DFT results

Calculations on Au1 F6 Mg1 [C2/c, #15] with r2SCAN yield a m*_DOS (electrons) of 6.9 mₑ, an effective density of states in the conduction band at 300 K of 4.5e+20 per cm³, an energy distance to the next-lowest conduction band with the same spin orientation of 0.17 eV, an effective mass (holes) of 47 mₑ, a hole density-of-states effective mass of 21 mₑ and an effective density of states in the valence band at 300 K of 2.4e+21 per cm³.
Calculations on Au1 Rh1 Te2 [R-3m, #166] with r2SCAN+rVV10 yield a N(EF) of 0.15 per eV per atom.
Calculations on Br6 Cs3 In1 Rb2 [C2/m, #12] with r2SCAN+rVV10 yield an electron effective mass along the b axis of 0.39 mₑ and an electron effective mass along [001] of 0.60 mₑ.
With r2SCAN+rVV10, we obtain for K2PdBr2Cl2 [Cmmm] an effective mass of holes in the c direction of 1.3 mₑ and a hole effective mass along a of 38 mₑ.
With r2SCAN, we obtain for Rh1 Sn2 Sr2 [C2/m, #12] a mean imaginary part of the interband dielectric function from 800 to 2500 nm of 23.
Calculations on NaTl3MnCl6 [R-3c] with r2SCAN+U+rVV10 yield a m*_DOS (electrons) of 1.4 mₑ, an effective density of states in the conduction band at 300 K of 4.1e+19 per cm³, an energy distance to the next-lowest conduction band with the same spin orientation of 0.20 eV, an effective mass (holes) of 3.6 mₑ, a hole density-of-states effective mass of 5.9 mₑ and an effective density of states in the valence band at 300 K of 3.6e+20 per cm³.
With r2SCAN, we obtain for RbTl2SbO4 [Cm] an electron band mass of 0.75 mₑ.
Calculations on TmIn3 [Pm-3m] with r2SCAN yield a rigidity modulus of 25.7 GPa, a modulus of elasticity of 67.7 GPa, a Poisson ratio of 0.32, a volumetric mass density of 8.91 g/cm3, a K of 62.7 GPa and a universal elastic anisotropy index of 0.03.